Crystal & Symmetry & System & Functional & Remark & Result & measured \\
\hline
ordered CuHg$_{0.5}$Zn$_{0.5}$ & Pmmm, No. 47 & (110) facet, 6.4 Å film & PW91 & - & work function 4.6 eV & - \\
GaAl & C2/m & neutral Ga vacancy, 36-atom cell & PBEsol & - & density of states within about 0.4 eV of the Fermi level 0.401 states/eV per atom & - \\
ordered Ta$_{0.25}$Nb$_{0.75}$O$_{2}$ & Cmmm, No. 65 & neutral oxygen vacancy defect ($\mathrm{Vac_{O}}$) (site 2 of 3), 24-atom cell & PBEsol & - & density of states within about 0.4 eV of the Fermi level 0.291 states/eV per atom & - \\
chalcopyrite ZnGeP$_{2}$ & I$\bar{4}$2d, No. 122 & (110) facet, 9.7 Å film & HSE06 & - & calculated smallest direct gap 1.842 eV & bulk ZnGeP2 (chalcopyrite, I-42d): smallest direct gap 2.37 eV (300 K, A transition, pseudodirect material) \\
CdAl$_{2}$SO$_{3}$ & R$\bar{3}$m, No. 166 & silver incorporated on the cadmium sublattice ($\mathrm{Ag_{Cd}}$), 1 in 4 & LDA & doubtful: it includes the strain energy of another functional's geometry & substitution energy 2.2 eV & - \\
Bi$_{2}$Sb$_{2}$Se$_{3}$Te$_{3}$ & C2/m, No. 12 & (010) facet, 6.3 Å film & LDA & doubtful: it includes the strain energy of another functional's geometry & surface energy 0.7 J/m2 & - \\
zinc blende CdS & F$\bar{4}$3m, No. 216 & - & PBEsol & - & calculated widest gap near the Fermi level 1.012 eV; calculated gap between filled and empty levels 1.012 eV & band gap 2.42 eV (sphalerite, 298 K) \\
ordered Hf$_{0.5}$Zr$_{0.5}$O$_{2}$ & I4$_{1}$/a, No. 88 & (110) facet, 5.3 Å film & PBE & - & calculated band gap 2.9 eV & - \\
InCu$_{3}$O$_{2}$ & R$\bar{3}$m, No. 166 & - & PBEsol & - & energy of formation -0.4 eV/atom & - \\
FePTe$_{3}$ & - & freestanding sheet & HSEsol & - & electron affinity 4.7 eV & - \\
Ir$_{2}$P & Fm$\bar{3}$m, No. 225 & (111) facet, 12.9 Å film & PBE & - & density of states within about 0.2 eV of the Fermi level 0.402 states/eV per atom & - \\
theta-Al$_{2}$O$_{3}$ & - & neutral oxygen self-interstitial ($\mathrm{O_{i}}$), 30-atom cell, Al-rich & revPBE+D3 & doubtful: it includes the strain energy of another functional's geometry & defect formation energy 7.3 eV & - \\
HfVTe$_{4}$ & P2/m, No. 10 & bismuth incorporated on the vanadium sublattice ($\mathrm{Bi_{V}}$), 1 in 4 & SCAN & doubtful: it includes the strain energy of another functional's geometry & substitution energy 1.6 eV & - \\
BaMgBO$_{3}$F & P$\bar{6}$, No. 174 & - & PBE & - & lattice constant a 5.205 Å; lattice constant c 4.141 Å; density 4.093 g/cm³; mean distance to the nearest neighbour 1.774 Å; mean distance from Mg to its 5 nearest neighbours 2.028 Å & - \\
HfO$_{2}$ & - & (100) thin film, about 10 Å thick & HSE06@PBE & - & electron affinity 2.3 eV & - \\
Zr$_{3}$C$_{2}$N & P$\bar{3}$1m, No. 162 & (10$\bar{1}$0) facet, 9.7 Å film & PBEsol & - & surface energy 2.9 J/m2 & - \\
Cs2Ag4Cl4IBr & Pm & - & HSE06 & - & calculated band gap 3.4 eV & - \\
ZnTa$_{3}$Ga & Cmmm, No. 65 & - & PET-OMat-S (machine-learned potential) & - & elastic Debye temperature 346.3 K & - \\
Sr$_{2}$ZrRuO$_{6}$ & I4/m, No. 87 & neutral oxygen vacancy defect ($\mathrm{Vac_{O}}$) (4-fold site), 30-atom cell, from the pure elements & SevenNet-0 (machine-learned potential) & - & defect formation energy 4.0 eV & - \\
Li & Fm$\bar{3}$m, No. 225 & (001) facet, 15.1 Å film & WC & - & density of states within about 0.2 eV of the Fermi level 0.511 states/eV per atom & - \\
InGaPAs & R3m & (11-20) surface, 8.3 Å film & PBE & - & electron affinity 3.9 eV & - \\
beta-Al2TiO5 & Cmcm & - & SevenNet-0 (machine-learned potential) & - & shear modulus (Hill average) 85.16 GPa; Young's modulus (Hill average) 220.5 GPa; Poisson's ratio (Hill average) 0.294; longitudinal speed of sound in a polycrystal 9.005 km/s; transverse speed of sound in a polycrystal 4.860 km/s; elastic Debye temperature 738.3 K & Young's modulus 17 GPa (ceramic), Poisson's ratio 0.2 \\
PbCrO$_{4}$ & Cmmm, No. 65 & - & PBEsol & - & lowest optical phonon at the zone centre (negative if imaginary) 72.72 cm⁻¹ & - \\
TaVH & Fdd2, No. 43 & (010) facet, 4.5 Å film & PBE & - & distance between the film's outermost nuclei 3.923 Å; shortest distance between two atoms 1.864 Å & - \\